DFT results

the gas-phase oxidative addition CoCl2 + SiH4 → CoH(SiH3)Cl2 by transition-state theory with Eckart tunneling on ωB97M-V//ωB97X-D3(BJ) (remark: this method missed its lab check on rates; a lower saddle may exist; part of the path wasn't followed, so the barrier may be higher; needs a change of spin, so may be far slower; may be far slower at low pressure; a path in another spin may be far faster) -> log10 of the reaction probability per collision (100 °C, sextet path, high-pressure limit) -60.2, log10 of the reaction probability per collision (200 °C, sextet path, high-pressure limit) -48.0, log10 of the reaction probability per collision (300 °C, sextet path, high-pressure limit) -39.9, log10 of the reaction probability per collision (400 °C, sextet path, high-pressure limit) -34.2
neutral loss of PH3 on electron ionization of gaseous GaCl2(PH3) (products: GaCl2⁺ + PH3 + 2 e⁻) by r2SCAN-D4//ωB97X-D3(BJ) (remark: not checked against measurements) -> thermochemical threshold energy at 0 K 8.79 eV